First-principles data

formula  space group  system  theory  remark  result
CNbTa  P3m1  +1.5% (0001) biaxial strain, out-of-plane dimension fixed  PBEsol  -  density of states within about 0.2 eV of the Fermi level 0.317 states/eV per atom; energy relative to the unstrained cell 11.33 meV/atom; mean in-plane stress, positive in tension 8.698 GPa
GeSiW  Cmcm  +1.6% [100] uniaxial strain  PBE  doubtful  density of states within about 0.2 eV of the Fermi level 0.140 states/eV per atom
GeSi₂Sn  P3m1  -  PBE  -  density of states within about 0.2 eV of the Fermi level 0.106 states/eV per atom
Hf3Nb2N5  R-3m  +0.5% uniaxial strain along [1-100]  PBEsol  -  density of states within about 0.2 eV of the Fermi level 0.350 states/eV per atom; energy relative to the unstrained cell 0.326 meV/atom; uniaxial stress, positive in tension 1.777 GPa
Cu₃Zn  Pmmm  -  RPBE  -  density of states within about 0.2 eV of the Fermi level 0.304 states/eV per atom; mean Fermi velocity 9.398 10⁵ m/s
Co3SeGe2S  R3m  on the lattice of Co3SeSn2S  PBEsol  -  density of states within about 0.2 eV of the Fermi level 0.730 states/eV per atom; spin polarisation near the Fermi level 18.51 %; largest spin moment on one atom 0.169 μB
Hf₃P₂S₃  P6̄2m  -  RPBE  -  density of states within about 0.2 eV of the Fermi level 0.142 states/eV per atom
As₄Fe₄KNa  Cmmm  FM spin arrangement  PBE  -  density of states within about 0.2 eV of the Fermi level 0.859 states/eV per atom; spin polarisation near the Fermi level -61.14 %; largest spin moment on one atom 0.939 μB
L12 Fe3Ni  Pm-3m  at 3 GPa  PW91  -  density of states within about 0.2 eV of the Fermi level 1.269 states/eV per atom; mean Fermi velocity 2.549 10⁵ m/s; spin polarisation near the Fermi level -44.67 %; largest spin moment on one atom 2.561 μB
BiNbSe4  P2/m  -  LDA  -  density of states within about 0.2 eV of the Fermi level 0.203 states/eV per atom
Al₃MoTi₄  Cm  -  WC  doubtful: the average over energy may be far from the value at the Fermi level itself, and can even change the other way  density of states within about 0.2 eV of the Fermi level 0.808 states/eV per atom
CaZrGa2Si2  Imm2  on the lattice of CaZrSn2Si2  PBE  -  density of states within about 0.2 eV of the Fermi level 0.437 states/eV per atom
NRu₂  R3̄m  -  WC  -  density of states within about 0.2 eV of the Fermi level 0.977 states/eV per atom; mean Fermi velocity 4.705 10⁵ m/s
CRuS  Pmn2₁  (100) biaxial strain, ε = -2.4%  PBE  -  density of states within about 0.2 eV of the Fermi level 0.282 states/eV per atom; energy relative to the unstrained cell 23.55 meV/atom; mean in-plane stress, positive in tension -13.17 GPa
L12 Pt3Ga  Pm-3m  +3% uniaxial strain along [001]  PBEsol+SOC  -  density of states within about 0.2 eV of the Fermi level 0.649 states/eV per atom; mean Fermi velocity 3.196 10⁵ m/s
Co₃Fe₂Pt₃  R3̄m  -  PW91  -  density of states within about 0.2 eV of the Fermi level 0.969 states/eV per atom; spin polarisation near the Fermi level -67.60 %; largest spin moment on one atom 2.966 μB